DFT results

When tetragonal Ba2Ta7O8S2 (space group I4/mmm) is calculated with DFT-r2SCAN, the volume per atom is 15.2 Å^3/atom.
We ran DFT-r2SCAN on rocksalt ThC and found that its volume per atom is 19.3 Å^3/atom.